Crystal & Case & Theory & Remark & Ground-state Bader charge of Si [e] \\
\hline
F-covered Si(100)-p(2×1) with all dimers doubly occupied (one F per dimer Si) & surface Si atom (bonded to H and 3 Si; 1.5 Å below the adsorbate-free surface's top heavy atom) beside reacted SiH3(NiPr2) (split into C6H16FNSi (with F from the slab, with no bond to the surface) and H (on Si)), coverage 0.85 per nm² & r²SCAN on r²SCAN+rVV10 geometries & other products may be lower & 0.81 \\
wurtzite aluminum nitride & silicon on the aluminum site neighboring calcium on the aluminum site, charge 0, atom: Si with 4 N at 1.71 to 1.79 Å, part of the defect & r²SCAN & - & 3.02 \\